Computed values

TaNaN₂ in R-3m, (11-20) face, 6.2 Å thin film; r2SCAN; mean distance to the nearest neighbour: 2.074 Å; distance between the film's outermost nuclei: 5.027 Å; shortest distance between two atoms: 1.915 Å